Li<sub>3</sub>CuF<sub>6</sub> in R-3, (11-20) face
functional: r2SCAN+U+rVV10
ionisation energy: 8.32 eV